DFT results

formula  case  theory  remark  result
the reaction Ni(CH2CHCH2)(Cp)* → Ni(CH2CHCH)(Cp)* + H* on Ni-terminated δ-Ni2Si(100) (axes b < a < c)  -  rev-vdW-DF2  -  C–H distance in the transition state, breaking bond 1.66 angstrom; magnitude of the TS imaginary frequency with the slab atoms held fixed 490 cm-1; net atomic Bader charges summed over the adsorbate in the transition state -0.74 e; ZPE correction to the forward barrier -0.18 eV
elementary step C2H2* + * → CHC* + H* on Ni(111)  -  rev-vdW-DF2  -  C–H distance in the transition state, breaking bond 1.77 angstrom; magnitude of the TS imaginary frequency with the slab atoms held fixed 770 cm-1; net atomic Bader charges summed over the adsorbate in the transition state -0.64 e; ZPE correction to the forward barrier -0.15 eV
ethylcyclopentadiene dehydrogenation (EtCpH* → EtCp* + H*) on Ir(111)  EtCpH: 1-ethylcyclopentadiene  rev-vdW-DF2  -  C–H distance in the transition state, breaking bond 1.47 angstrom; magnitude of the TS imaginary frequency with the slab atoms held fixed 739 cm-1; net atomic Bader charges summed over the adsorbate in the transition state -0.02 e; ZPE correction to the forward barrier -0.13 eV
reaction Ru(acac)3* + O* → Ru(CH3C(O)CHC(CH2)O)(acac)2* + OH* on Ru(0001) precovered with 5.0 O per nm²  1.59 nm² cell, acac: acetylacetonate  rev-vdW-DF2  -  C–H distance in the transition state, breaking bond 1.42 angstrom; H-O bond length in the transition state (forming bond) 1.16 angstrom; magnitude of the TS imaginary frequency with the slab atoms held fixed 982 cm-1; net atomic Bader charges summed over the adsorbate in the transition state -1.38 e; ZPE correction to the forward barrier -0.11 eV
elementary step CH2CHCCH* + * → CH2CHCC* + H* on Mo(321)  -  rev-vdW-DF2  -  C–H distance in the transition state, breaking bond 1.43 angstrom; magnitude of the TS imaginary frequency with the slab atoms held fixed 813 cm-1; net atomic Bader charges summed over the adsorbate in the transition state -1.77 e; ZPE correction to the forward barrier -0.15 eV
reaction Ni(CH2CHCH2)(Cp)* → Ni(CH2CHCH)(Cp)* + H* on Al/Ni-terminated NiAl(110)  -  rev-vdW-DF2  -  C–H distance in the transition state, breaking bond 1.67 angstrom; magnitude of the TS imaginary frequency with the slab atoms held fixed 593 cm-1; net atomic Bader charges summed over the adsorbate in the transition state -0.23 e; ZPE correction to the forward barrier -0.20 eV
elementary step CH3NCH2* + * → CH3NCH* + H* on Co(0001)  -  rev-vdW-DF2  -  C–H distance in the transition state, breaking bond 1.52 angstrom; magnitude of the TS imaginary frequency with the slab atoms held fixed 794 cm-1; net atomic Bader charges summed over the adsorbate in the transition state -0.54 e; ZPE correction to the forward barrier -0.11 eV
the reaction CH3C* → CH2C* + H* on Si/Ti-terminated Ti5Si3(0001)  -  rev-vdW-DF2  the program warned about an electronic state; the barrier may be too low, as DFT didn't follow the whole path  C–H distance in the transition state, breaking bond 1.75 angstrom; magnitude of the TS imaginary frequency with the slab atoms held fixed 678 cm-1; net atomic Bader charges summed over the adsorbate in the transition state -1.43 e; ZPE correction to the forward barrier -0.16 eV
the reaction C2H5* → C2H4* + H* on Al-terminated θ-CuAl2(001) precovered with 10.9 N per nm²  1.46 nm² cell  rev-vdW-DF2  the surface itself rearranges; may include a further rebuilding of the surface  C–H distance in the transition state, breaking bond 1.91 angstrom; magnitude of the TS imaginary frequency with the slab atoms held fixed 294 cm-1; net atomic Bader charges summed over the adsorbate in the transition state -0.78 e; ZPE correction to the forward barrier -0.13 eV
CHNH* → CNH* + H* on the Ni/Si-terminated NiSi(010) surface (lattice parameters b < a < c)  -  rev-vdW-DF2  -  C–H distance in the transition state, breaking bond 1.69 angstrom; magnitude of the TS imaginary frequency with the slab atoms held fixed 946 cm-1; net atomic Bader charges summed over the adsorbate in the transition state -1.58 e; ZPE correction to the forward barrier -0.17 eV
step in which adsorbed CHCHCHC and adsorbed O react to give adsorbed CCHCHC and adsorbed OH on Rh(211)  -  rev-vdW-DF2  -  C–H distance in the transition state, breaking bond 1.36 angstrom; H-O bond length in the transition state (forming bond) 1.25 angstrom; magnitude of the TS imaginary frequency with the slab atoms held fixed 1442 cm-1; net atomic Bader charges summed over the adsorbate in the transition state -1.14 e; ZPE correction to the forward barrier -0.14 eV
the reaction CHCHC* → CCHC* + H* on Al-terminated Al3Ta(110)  -  rev-vdW-DF2  a much lower path may exist  C–H distance in the transition state, breaking bond 1.41 angstrom; magnitude of the TS imaginary frequency with the slab atoms held fixed 620 cm-1; net atomic Bader charges summed over the adsorbate in the transition state -3.31 e; ZPE correction to the forward barrier -0.14 eV
the reaction CH2CHCHC* → CHCHCHC* + H* on Si-terminated NbSi2(10-12)  -  rev-vdW-DF2  -  C–H distance in the transition state, breaking bond 1.72 angstrom; magnitude of the TS imaginary frequency with the slab atoms held fixed 992 cm-1; net atomic Bader charges summed over the adsorbate in the transition state -2.61 e; ZPE correction to the forward barrier -0.16 eV
decomposition of CH3CH2CH3* into CH3CH2CH2* and H* over Si/Ti-terminated TiSi2(131) in the C54 phase (lattice constants ordered a < b < c)  -  rev-vdW-DF2  the barrier may be too low, as DFT didn't follow the whole path  C–H distance in the transition state, breaking bond 1.78 angstrom; magnitude of the TS imaginary frequency with the slab atoms held fixed 187 cm-1; net atomic Bader charges summed over the adsorbate in the transition state -0.68 e; ZPE correction to the forward barrier -0.17 eV
CH2CH* dissociation into CH2C* + H* on ScSi(010) (Sc/Si termination, c < a < b setting)  -  rev-vdW-DF2  -  C–H distance in the transition state, breaking bond 1.79 angstrom; magnitude of the TS imaginary frequency with the slab atoms held fixed 679 cm-1; net atomic Bader charges summed over the adsorbate in the transition state -2.10 e; ZPE correction to the forward barrier -0.20 eV
cyclo[C(CHCH2)CHCHCHCH]* ⟶ cyclo[C(CHCH)CHCHCHCH]* + H* on RuAl(100) with Al termination  -  rev-vdW-DF2  -  C–H distance in the transition state, breaking bond 1.59 angstrom; magnitude of the TS imaginary frequency with the slab atoms held fixed 542 cm-1; net atomic Bader charges summed over the adsorbate in the transition state -2.14 e; ZPE correction to the forward barrier -0.17 eV
CH3C(ads) → CH2C(ads) + H(ads) on Si-terminated NiSi2(111)  -  rev-vdW-DF2  -  C–H distance in the transition state, breaking bond 1.61 angstrom; magnitude of the TS imaginary frequency with the slab atoms held fixed 972 cm-1; net atomic Bader charges summed over the adsorbate in the transition state -1.63 e; ZPE correction to the forward barrier -0.17 eV
cyclo[C(CH2CH3)CH2CH2CH2CH]* + * → cyclo[C(CH2CH3)CH2CH2CHCH]* + H* on IrAl(110) (Al/Ir-terminated)  -  rev-vdW-DF2  -  C–H distance in the transition state, breaking bond 1.51 angstrom; magnitude of the TS imaginary frequency with the slab atoms held fixed 730 cm-1; net atomic Bader charges summed over the adsorbate in the transition state -0.19 e; ZPE correction to the forward barrier -0.12 eV
CH2CHCHC(ads) → CHCHCHC(ads) + H(ads) on TiN(100) with mixed N/Ti termination  -  rev-vdW-DF2  -  C–H distance in the transition state, breaking bond 1.49 angstrom; magnitude of the TS imaginary frequency with the slab atoms held fixed 1106 cm-1; net atomic Bader charges summed over the adsorbate in the transition state -0.39 e; ZPE correction to the forward barrier -0.13 eV
cyclo[C(CH2CH3)CH2CH2CH2CH]* → cyclo[C(CH2CH3)CH2CH2CHCH]* + H* on Ru/Si-terminated CsCl-type RuSi(110)  -  rev-vdW-DF2  -  C–H distance in the transition state, breaking bond 1.67 angstrom; magnitude of the TS imaginary frequency with the slab atoms held fixed 712 cm-1; net atomic Bader charges summed over the adsorbate in the transition state -0.24 e; ZPE correction to the forward barrier -0.15 eV
CH3OH(ads) → CH2OH(ads) + H(ads) on Al3Sc(111) with mixed Al/Sc termination  -  rev-vdW-DF2  -  C–H distance in the transition state, breaking bond 1.65 angstrom; magnitude of the TS imaginary frequency with the slab atoms held fixed 953 cm-1; net atomic Bader charges summed over the adsorbate in the transition state -0.82 e; ZPE correction to the forward barrier -0.20 eV
CHC* → C2* + H* on Si-terminated TiSi(210) (b < c < a)  -  rev-vdW-DF2  -  C–H distance in the transition state, breaking bond 1.52 angstrom; magnitude of the TS imaginary frequency with the slab atoms held fixed 1079 cm-1; net atomic Bader charges summed over the adsorbate in the transition state -1.94 e; ZPE correction to the forward barrier -0.15 eV
the reaction CH2C* → CHC* + H* on Si-terminated ZrSi2(021) (axes c < a < b)  -  rev-vdW-DF2  -  C–H distance in the transition state, breaking bond 1.62 angstrom; magnitude of the TS imaginary frequency with the slab atoms held fixed 983 cm-1; net atomic Bader charges summed over the adsorbate in the transition state -2.33 e; ZPE correction to the forward barrier -0.15 eV
the reaction CH2CH2OH* → CH2CHOH* + H* on Cu(111)  -  rev-vdW-DF2  -  C–H distance in the transition state, breaking bond 1.55 angstrom; magnitude of the TS imaginary frequency with the slab atoms held fixed 920 cm-1; net atomic Bader charges summed over the adsorbate in the transition state -0.22 e; ZPE correction to the forward barrier -0.19 eV
the reaction W(N(CH3)2)* → W(CH3NCH2)* + H* on Si-terminated tetragonal WSi2(112)  -  rev-vdW-DF2  the barrier may be too low, as DFT didn't follow the whole path  C–H distance in the transition state, breaking bond 1.79 angstrom; magnitude of the TS imaginary frequency with the slab atoms held fixed 529 cm-1; net atomic Bader charges summed over the adsorbate in the transition state 0.09 e; ZPE correction to the forward barrier -0.16 eV
reaction cyclo[CH2CH2CH2CHCHCH]* → chd* + H* on Al-terminated γ-TiAl(110)  chd: 1,3-cyclohexadiene  rev-vdW-DF2  -  C–H distance in the transition state, breaking bond 1.58 angstrom; magnitude of the TS imaginary frequency with the slab atoms held fixed 1114 cm-1; net atomic Bader charges summed over the adsorbate in the transition state -1.09 e; ZPE correction to the forward barrier -0.20 eV